DFT results

At the r2SCAN+rVV10 level, CuRhP2O7 (P21) shows a magnetic moment per atom of 0.00 μB/atom.

According to r2SCAN+U, HfV2O4(OH)2 (Pnma) has a magnetic moment per atom of 0.36 μB/atom.

At the DFT (r2SCAN) level, Na2Ge2O3 (I213) shows a magnetic moment per atom of 0.00 μB/atom.

According to DFT (r2SCAN), Ge2Nb2O7 (P21) has a magnetic moment per atom of 0.00 μB/atom.

At the DFT (r2SCAN) level, LaZr2N4 (Pnma) shows a magnetic moment per atom of 0.13 μB/atom.

According to r2SCAN+rVV10, ordered Rh2ZnSn0.5Ge0.5 (P4/mmm) has a magnetic moment per atom of 0.00 μB/atom.

At the DFT (r2SCAN) level, Y13N15 (P4/mmm) shows a magnetic moment per atom of 0.00 μB/atom.

At the HSEsol level, ThCd16Ge15As32 (P-4) shows a magnetic moment per atom of 0.00 μB/atom.

According to DFT (r2SCAN), AcSn3 (Pm-3m) has a magnetic moment per atom of 0.00 μB/atom.

At the r2SCANh level, MgMoN2 (P-6m2) shows a magnetic moment per atom of 0.00 μB/atom.

According to DFT (r2SCAN), Zr3Ge2N2 (R-3m) has a magnetic moment per atom of 0.00 μB/atom.

At the DFT (r2SCAN) level, Cs6Ga13Ge13As8 (F-43m) shows a magnetic moment per atom of 0.00 μB/atom.

At the DFT (r2SCAN) level, NaY3Si4 (Pmmn) shows a magnetic moment per atom of 0.00 μB/atom.

At the r2SCAN+rVV10 level, ordered Cs0.25Na0.75InTe2 (P4/mcc) shows a magnetic moment per atom of 0.00 μB/atom.

According to DFT (r2SCAN), Cs2BaSn2O6 (I4/mmm) has a magnetic moment per atom of 0.00 μB/atom.

At the DFT (r2SCAN) level, Li2BeO2 (Pna21) shows a magnetic moment per atom of 0.00 μB/atom.